Simulation summary

An O atom (bonded to 1 Ga and 2 Zn at 1.80 to 1.96 Å) in a-Ga-Zn-O (cation ratio Ga:Zn = 1:2) (defect-free, melt-quenched sample 1) was studied in r2SCAN with semicore states (remark: such values missed their lab check; a learned potential made the glass), where its C_Q (e²qQ/h) of ¹⁷O equals 4.54 MHz. An O atom (bonded to 2 In at 1.99 Å) in amorphous In-Ga-Zn-O (In:Ga:Zn = 2:1:1) (defect-free, melt-quenched sample 5) was studied in HSE06 on r2SCAN geometries (remark: such values missed their lab check; a learned potential made the glass), where its C_Q (e²qQ/h) of ¹⁷O equals 6.08 MHz. An O atom (bonded to 1 In, 1 Ga and 1 Zn; 2.86 Å from the defect) at interstitial H (charge +1; as a hydroxyl; nearest metals Ga at 2.4 Å, In at 2.7 Å, Zn at 2.9 Å, In at 2.9 Å and Zn at 3.2 Å) in low-density a-InGaZnO₄ (ρ = 4.75 g/cm³) was studied in LAK on r2SCAN geometries (remark: such values missed their lab check; a learned potential made the glass), where its C_Q (e²qQ/h) of ¹⁷O equals 4.73 MHz. Within r2SCAN, an O atom (of a hydroxyl; neighbours Ga at 1.89 Å (which has 4 O), Zn at 2.19 Å (5 O); H at 0.966 Å; 0.97 Å from the defect) at interstitial H (charge -1; as a hydroxyl; nearest metals Ga at 2.4 Å, Zn at 2.7 Å, Ga at 2.9 Å, In at 3.1 Å and In at 3.2 Å) in amorphous In-Ga-Zn-O (In:Ga:Zn = 1:3:2) (remark: such values missed their lab check; a learned potential made the glass; metals trap two of the electrons, and in HSE06 such forms are almost never as stable as charge +1; includes a lasting rearrangement of the glass) is found to have a C_Q (e²qQ/h) of ¹⁷O of -6.97 MHz and an electric field gradient asymmetry parameter of 0.69. Within r2SCAN, an O atom (bonded to 3 Ga; 2.46 Å from the defect) at an O vacancy (charge +2; the missing O was bonded to 3 Ga; nearest metals Ga at 2.1 Å, Ga at 2.1 Å, Ga at 2.3 Å, Ga at 2.7 Å and Ga at 3.1 Å) in Ga₂O₃ in the amorphous state (remark: such values missed their lab check; a learned potential made the glass) is found to have a C_Q (e²qQ/h) of ¹⁷O of 6.07 MHz and an electric field gradient asymmetry parameter of 0.33. Within HSE06 on r2SCAN geometries, an O atom (bonded to 1 In and 3 Zn; 3.70 Å from the defect) at interstitial H (charge +1; as a hydroxyl; nearest metals Zn at 2.4 Å, Zn at 2.4 Å, Zn at 2.5 Å, Zn at 2.7 Å and Zn at 2.8 Å) in amorphous In-Ga-Zn-O (In:Ga:Zn = 1:1:4) (remark: such values missed their lab check; a learned potential made the glass) is found to have a C_Q (e²qQ/h) of ¹⁷O of 1.94 MHz. An O atom (bonded to 3 In and 1 Ga; 3.76 Å from the defect) at an O vacancy (charge +2; the missing O was bonded to 3 In and 1 Zn; nearest metals Zn at 2.1 Å, In at 2.2 Å, In at 2.3 Å, In at 2.3 Å and Ga at 3.4 Å) in amorphous In-Ga-Zn-O (In:Ga:Zn = 10:1:1) was studied in r2SCAN (remark: such values missed their lab check; a learned potential made the glass), where its C_Q (e²qQ/h) of ¹⁷O equals -1.34 MHz and its electric field gradient asymmetry parameter equals 0.44. Within r2SCAN, an O atom (bonded to 3 In; 2.35 Å from the defect) at an O vacancy holding two H (charge 0; as two H on metals; the missing O was bonded to 4 In; nearest metals In at 2.2 Å, In at 2.2 Å, In at 2.2 Å, In at 2.3 Å and In at 3.7 Å) in amorphous In-Ga-Zn-O (In:Ga:Zn = 4:1:1) (remark: such values missed their lab check; a learned potential made the glass; includes a lasting rearrangement of the glass) is found to have a C_Q (e²qQ/h) of ¹⁷O of 6.13 MHz and an electric field gradient asymmetry parameter of 0.34. An O atom (bonded to 2 In and 2 Zn; 3.07 Å from the defect) at interstitial H (charge -1; as H on metal; nearest metals Zn at 1.6 Å, In at 2.1 Å, In at 2.3 Å, Zn at 2.6 Å and Zn at 3.1 Å) in a-In-Zn-O (cation ratio In:Zn = 1:1) was studied in HSE06 on r2SCAN geometries (remark: such values missed their lab check; a learned potential made the glass; usually not the lowest form at this charge; includes a lasting rearrangement of the glass), where its C_Q (e²qQ/h) of ¹⁷O equals 4.59 MHz. An O atom (bonded to 2 In and 1 Ga; 2.85 Å from the defect) at an O vacancy (charge 0; the missing O was bonded to 1 In and 2 Ga; nearest metals Ga at 1.4 Å, Ga at 1.6 Å, In at 2.6 Å, In at 3.8 Å and In at 3.9 Å) in a-In-Ga-O (cation ratio In:Ga = 1:1) was studied in LAK on r2SCAN geometries (remark: such values missed their lab check; a learned potential made the glass), where its C_Q (e²qQ/h) of ¹⁷O equals 4.04 MHz. Within HSE06 on r2SCAN geometries, an O atom (bonded to 4 Zn; 3.05 Å from the defect) at an O vacancy holding two H (charge 0; as two H on metals; the missing O was bonded to 4 In; nearest metals In at 2.3 Å, In at 2.6 Å, In at 2.6 Å, In at 2.8 Å and Zn at 3.0 Å) in amorphous In-Zn oxide (In:Zn = 1:2) (remark: such values missed their lab check; a learned potential made the glass) is found to have a C_Q (e²qQ/h) of ¹⁷O of 2.73 MHz. Within LAK on r2SCAN geometries, an O atom (bonded to 3 In; 2.90 Å from the defect) at interstitial H (charge -1; as H on metal; nearest metals In at 1.8 Å, In at 2.0 Å, In at 2.5 Å, In at 3.3 Å and In at 3.7 Å) in In₂O₃ in the amorphous state (remark: such values missed their lab check; a learned potential made the glass; usually not the lowest form at this charge) is found to have a C_Q (e²qQ/h) of ¹⁷O of 3.31 MHz.